Formula & Space group & Method & Remark & Highest optical phonon frequency at Γ [cm^-1] \\
\hline
Mo₂TiN₃ & P3̄m1 & PET-OMat-S (machine-learned potential) & without LO-TO splitting & 568 \\
HgCdK₂Cl₆ & P4/mmm & SevenNet-l3i5 (machine-learned potential) & without LO-TO splitting & 226 \\